First-principles data

PBE run on ZnAuGe2 [Pmn21] finished: a = 4.003 Å, b-axis length = 6.515 Å, cell length c = 5.829 Å, crystal density = 8.906 g/cc, average distance from each atom to its closest neighbor = 2.664 Å, minimum interatomic distance = 2.605 Å
rev-vdW-DF2 run on orthorhombic As, two-dimensional (2D) nanosheet, layer count 5 finished: work function φ = 4.56 eV; vs experiment: As (R-3m): work function = 3.75 eV (flagged relatively uncertain, photoemission)
HSE06@PBE run on ZrGeO4 [I41/a], (001) surface, 5.3 Å film finished: calculated band gap = 5.47 eV
LDA run on CaMnSi [P4/nmm], (100)-oriented surface, film thickness 3.9 Å finished: density of states within about 0.2 eV of the Fermi energy = 0.940 states/eV per atom, spin polarization ratio near the Fermi energy = -57.97 %, maximum spin magnetic moment on a single atom = 2.683 μ_B
PBEsol run on Ag3Cu3Sn2 [Pm], indium on the tin site (site 2 of 2), dopant: In, 25% finished: a = 4.885 Å, b-axis length = 4.456 Å, cell length c = 5.884 Å, average distance from the dopant site to its 12 nearest neighbors = 2.872 Å, relative change in mean atomic volume = -0.660 %
SevenNet-0+D3(BJ) (machine-learned potential) run on anatase-type SnO2, (100)-oriented surface, film thickness 6.0 Å finished: surface formation energy = 1.15 J/m2
vdW-DF-cx run on Cr2Tl [I4/mmm], (100)-oriented surface, film thickness 7.6 Å (remark: doubtful: it includes the strain energy of another functional's geometry) finished: surface formation energy = 1.77 J/m2
PBE run on La3YO6 [P3m1], neutral vacant lanthanum site (site 1 of 3), 30-atom host supercell finished: average outward relaxation of the first-neighbor shell around the defect = 0.378 Å, greatest distance moved by any host atom = 0.944 Å
PBE run on TeO3 [R-3c], (11-20) surface, 5.1 Å film finished: surface formation energy = 0.97 J/m2
HSE06@PBE run on Cs4Ga3BSe12 [P1] finished: calculated band gap = 2.57 eV
r²SCAN run on AuCu3-type LuGa3, neutral vacant gallium site, 32-atom host supercell finished: average outward relaxation of the first-neighbor shell around the defect = -0.039 Å, greatest distance moved by any host atom = 0.069 Å
PBEsol run on Ag2CuSn [Pmmn], (100)-oriented surface, film thickness 4.7 Å finished: density of states within about 0.2 eV of the Fermi energy = 0.515 states/eV per atom
PBEsol run on YCI, neutral Y-on-I antisite in a sheet, 24-atom cell, from the pure elements finished: formation energy = 4.61 eV
LAK run on AlNbO4 [Pbcn], chlorine on the oxygen site (next to 1 Al and 2 Nb), on 1 of 32 sublattice sites (remark: doubtful: it includes the strain energy of another functional's geometry) finished: ΔE_sub = 4.55 eV
optB88-vdW run on NbSiC2 [P6_3mc], neutral vacant niobium site, pure-element reservoirs, 32-atom supercell (remark: doubtful: it includes the strain energy of another functional's geometry) finished: formation energy = 3.08 eV
r²SCAN run on face-centered cubic Pd, neutral nitrogen in an interstitial position, 27-atom host supercell (remark: doubtful) finished: density of states within about 0.4 eV of the Fermi energy = 1.282 states/eV per atom
PBE+D3(BJ) run on Mo3ReS8 [Pmm2] finished: a = 3.134 Å, b-axis length = 12.06 Å, cell length c = 5.452 Å
PBE run on C15 Laves phase CeIr2, iron on the iridium site, on 1 of 16 sublattice sites finished: a = 7.605 Å, average distance from the dopant site to its 6 nearest neighbors = 2.601 Å, relative change in mean atomic volume = -0.740 %
SCAN run on 4H-SnS2, two-dimensional (2D) nanosheet, layer count 2 finished: calculated lowest direct band-gap energy E_dir = 1.960 eV; vs experiment: bulk SnS2 (CdI2 type (C6), P-3m1): smallest direct gap = 2.88 eV (direct transition, optical absorption)
PBE+D3(BJ) run on P-Cu2WS4, two-dimensional (2D) nanosheet, layer count 3 finished: cleavage energy = 0.40 J/m2
SevenNet-l3i5 (machine-learned potential) run on SiO2 [C222_1] finished: formation energy = -2.80 eV/atom; vs experiment: SiO2 (alpha quartz, P3121): formation enthalpy = -910.7 kJ/mol, or -3.146 eV/atom (single crystal, 298.15 K)
PBEsol run on B3 TiC, (110)-oriented surface, film thickness 14.9 Å finished: average distance from each atom to its closest neighbor = 2.002 Å, z_max − z_min of the slab's atomic positions = 13.15 Å, minimum interatomic distance = 1.961 Å
PBEsol run on ordered Mg0.75Cd0.25, (111) slab, ~8 Å thick, outermost Cd replaced by Bi (remark: doubtful) finished: density of states within about 0.2 eV of the Fermi energy = 0.337 states/eV per atom
r²SCAN run on BaSrHf2O6 [Cmmm], neutral strontium self-interstitial, 30-atom host supercell finished: greatest distance moved by any host atom = 1.226 Å
PET-MAD-S 1.6+D3(BJ) (machine-learned potential) run on Ga8Al2AsP3Sb6 [P1] finished: V/N = 25.1 A^3/atom
r²SCAN run on Hf2TiNb3N6 [P3m1], neutral vacant nitrogen site (site 5 of 6), 48-atom host supercell finished: density of states within about 0.4 eV of the Fermi energy = 0.311 states/eV per atom
PET-MAD-S 1.6 (machine-learned potential) run on MgGeCS [Pmm2] finished: V/N = 16.8 A^3/atom
PBE+D3(BJ) run on ordered InSe0.5S0.5 [P-3m1], neutral sulfur-on-indium antisite (next to 1 In and 3 S), pure-element reservoirs, 32-atom supercell (remark: doubtful) finished: formation energy = 2.36 eV
r²SCAN run on Hf2Ti3CN4 [R-3m] finished: density of states within about 0.4 eV of the Fermi energy = 0.364 states/eV per atom
PBE+D3(BJ) run on ordered SnS1.5Se0.5 [Pm] (remark: doubtful) finished: directional harmonic mean hole mass ⟨1/m_h*⟩⁻¹ = 0.734 m0
PBEsol run on ordered AlP0.6As0.4 [Imm2], (100)-oriented surface, film thickness 3.9 Å finished: E_vac − E_VBM = 5.89 eV
LDA run on β-Si3N4, (0001)-oriented surface, film thickness 7.3 Å finished: EA = 4.19 eV; vs experiment: Si3N4 (amorphous): electron affinity = 2 eV